Computed values

compound  symmetry  functional  bulk elastic modulus [GPa]
Co₂Ir  C2/m  r2SCAN  232
YRh2IrC  P4/mmm  r2SCAN  223
Sc₂AuAlC  P4/mmm  r2SCAN  127
Rb₃GePSe₇  P1̄  r2SCAN+rVV10  16